Computed values

formula & space group & functional & result & experiment \\
\hline
BiAuBr$_{6}$ & P-1, no. 2 & r2SCAN+rVV10 shifted to the HSE06 gap & calculated absorption onset relative to the band gap 0.12 eV; threshold energy for direct absorption of 10 per micrometer 2.54 eV; direct absorption coefficient at 589 nm 0.00 per μm; maximum theoretical PV efficiency for a 0.5-micrometer-thick absorber (direct absorption only) 16.5 % & - \\
CaZnAsCl & R-3m, no. 166 & r2SCAN+SOC & energy separation of the spin-split valence bands 0.00 meV; linear spin-splitting coefficient for holes 0.00 eV Å; conduction band spin-splitting energy 0.00 meV; spin-splitting coefficient α for conduction electrons 0.00 eV Å & - \\
YFe & P63/mmc & r2SCAN+rVV10 & rigidity modulus 24.7 GPa; Young's modulus E 65.2 GPa; Poisson's ratio σ 0.32; calculated density 5.24 g/cm^3; K 58.3 GPa; elastic anisotropy index Aᵁ 0.95 & - \\
ErAu$_{3}$ & Pmmn, no. 59 & r²SCAN & interband contribution to ε$_{2}$ at 3 eV 7.2; interband contribution to ε$_{2}$ at 5 eV 7.1 & - \\
Ti6CrGa2 & P-62m & r²SCAN & plasma frequency ω$_{p}$ 1.65 eV; √⟨v_F²⟩ 1.77 ×10⁵ m/s; ρ$_{0λ}$ product 33.9 ×10⁻¹⁶ Ω m²; ω$_{p}$,min 1.21 eV; maximum Drude plasma frequency 2.28 eV; ρλ product along the best axis 18.7 ×10⁻¹⁶ Ω m² & - \\
ZrAu & P4/nmm, no. 129 & r²SCAN & optical absorption per unit volume of a small spherical particle in water between 400 and 700 nm 11 μm²/μm³; optical absorption per unit volume of a small spherical particle in water between 700 and 1350 nm 4.9 μm²/μm³ & - \\
Cu$_{2}$VO$_{3}$(AsO$_{4}$) & Cm, no. 8 & r²SCAN & hole mass 6° off the a-axis 2.3 m0; m$_{h}$* along b 7.7 m0; hole effective mass m$_{h}$* at 6° from the (001) normal 27 m0 & - \\
Sr3MoO6 & P21/c & r²SCAN & linear pressure coefficient of E$_{g}$ 11.6 meV/GPa; calculated volume deformation potential of the band gap a$_{V}$ -1.34 eV; calculated volume deformation potential of the minimum direct band gap -1.69 eV; K 116 GPa & - \\
MgFe$_{2}$SnO$_{6}$ & R3, no. 146 & r2SCAN+U & formation energy from the elements -2.03 eV atom⁻¹ & - \\
GdHBrCl & P-3m1 & r2SCAN+rVV10 & average Bader charge of Gd 1.95 e; average Bader charge of H -0.60 e; average Bader charge of Br -0.64 e; average Bader charge of Cl -0.70 e & - \\
CrMnP$_{2}$ & Pmn2$_{1}$, no. 31 & r²SCAN & N_3d(E$_{F}$) of Cr in states/(eV·Cr atom) 0.40; N_3d(E$_{F}$) of Mn in states/(eV·Mn atom) 0.24; N_3p(E$_{F}$) of P in states/(eV·P atom) 0.13 & - \\
Ca2Pt4GaGe3 & P-4m2 & r²SCAN & N_3d(E$_{F}$) of Ca in states/(eV·Ca atom) 0.39; N_5d(E$_{F}$) of Pt in states/(eV·Pt atom) 0.45; N_4s(E$_{F}$) of Ga in states/(eV·Ga atom) 0.047; N_4p(E$_{F}$) of Ga in states/(eV·Ga atom) 0.42; N_4s(E$_{F}$) of Ge in states/(eV·Ge atom) 0.039; N_4p(E$_{F}$) of Ge in states/(eV·Ge atom) 0.49 & - \\
In$_{3}$O$_{3}$(PO$_{4}$) & R3m, no. 160 & HSE06 & calculated band gap 3.84 eV & - \\
NiPdCu & I4mm & r²SCAN & calculated band gap 0.00 eV & - \\
Na$_{2}$AgCaBr$_{5}$ & Cmc2$_{1}$, no. 36 & HSE06 & calculated band gap 4.10 eV & - \\
BaSr$_{2}$LaPt & P4/mmm, no. 123 & r²SCAN & average Bader charge of Ba 0.26 e; average Bader charge of Sr 1.09 e; average Bader charge of La 0.08 e; average Bader charge of Pt -2.51 e & - \\
Sr2Pt & Fm-3m & r²SCAN & calculated E$_{gap}$ with SO coupling 0.07 eV & - \\
HfTa$_{2}$AlC$_{2}$ & P6$_{3}$/mmc, no. 194 & r²SCAN & N_5d(E$_{F}$) of Hf in states/(eV·Hf atom) 0.15; N_5d(E$_{F}$) of Ta in states/(eV·Ta atom) 0.48; N_3p(E$_{F}$) of Al in states/(eV·Al atom) 0.068; N_2p(E$_{F}$) of C in states/(eV·C atom) 0.12 & - \\
Bi$_{2}$SnS$_{4}$ & C2/m, no. 12 & HSE06 & calculated band gap 0.77 eV & Bi2SnS4 (hexagonal): band gap = 0.54 eV \\
LaPuBr$_{5}$ & P2$_{1}$/m, no. 11 & r2SCAN+rVV10 & closest La–Br contact distance 2.98 Å; closest Pu–Br contact distance 3.01 Å & - \\
CsKGeSe$_{2}$S & C2/m, no. 12 & r2SCAN+rVV10 & closest Ge–S contact distance 2.16 Å; closest Ge–Se contact distance 2.29 Å; closest K–S contact distance 3.16 Å; closest Cs–S contact distance 3.49 Å & - \\
B$_{3}$N$_{3}$Cl$_{6}$ & R3, no. 146 & r2SCAN+rVV10 & magnitude of the N quadrupole coupling constant 5.25 MHz; position of the highest-frequency peak in the nitrogen NQR spectrum 4.61 MHz & - \\
Sc$_{4}$Ru$_{5}$Al & P4/mmm, no. 123 & r²SCAN & second-order elastic constant C$_{11}$ 266 GPa; second-order elastic constant C$_{12}$ 105 GPa; second-order elastic constant C$_{13}$ 103 GPa; second-order elastic constant C$_{33}$ 283 GPa; second-order elastic constant C$_{44}$ 55.9 GPa; second-order elastic constant C$_{66}$ 55.4 GPa & - \\
LiEu$_{4}$Ti$_{3}$O$_{12}$ & P-1, no. 2 & r²SCAN & calculated band gap 0.00 eV & - \\